Task: estimate the r2SCAN+U result for Bi₂NiO₄ in P4/ncc.
Answer: enthalpy of formation -1.26 eV atom⁻¹